DFT results

Task: estimate the LAK on r2SCAN geometries result for a Ga atom (bonded to 4 O; to 5 O without the defect; 2.96 Å from the defect) at an O vacancy holding one H (charge -1; as H on metal; the missing O was bonded to 2 In and 1 Ga; nearest metals Zn at 1.5 Å, In at 1.9 Å, Zn at 2.1 Å, Zn at 2.6 Å and Ga at 3.0 Å) in amorphous InGaZnO4 (cooled at 270 K/ps) (remark: such values missed their lab check; a learned potential made the glass; metals trap two of the electrons, and in HSE06 such forms are almost never as stable as charge +1; includes a lasting rearrangement of the glass).
Answer: ⁷¹Ga quadrupolar coupling constant C_Q 13.8 MHz

Q: What does HSE06 on r2SCAN geometries give for a Ga atom (bonded to 4 O; 3.49 Å from the defect) at an O vacancy (charge 0; the missing O was bonded to 3 Ga; nearest metals Ga at 1.5 Å, Ga at 1.6 Å, Ga at 2.2 Å, Ga at 3.4 Å and Ga at 3.5 Å) in Ga₂O₃ in the amorphous state (remark: such values missed their lab check; a learned potential made the glass; the sign means little, as η is near 1)?
A: The ⁷¹Ga quadrupolar coupling constant C_Q is 13.5 MHz.